With hybrid DFT (HSE06), we obtain for silicon substituting for gallium (Si(Ga)) (site 1 of 5) in trigonal ordered Ga0.625Al0.375P0.375As0.625 [P3m1] (1/15 substitution) a calculated energy gap between occupied and unoccupied states of 0.000 eV. With vdW-DF-C09, we obtain for a neutral niobium vacancy (V(Nb)) in tetragonal Rb2NbSeCl5 [I4mm] (supercell of 36 atoms) a calculated energy gap between occupied and unoccupied states of 0.556 eV.